crystal	symmetry	theory	result
CeTe	Fm-3m	DFT (PBEsol)	magnetic moment 0.44 μB/atom
ZnEuSiSe4	Ama2	DFT-LDA	longest distance from Si to its first shell of neighbours 2.313 Å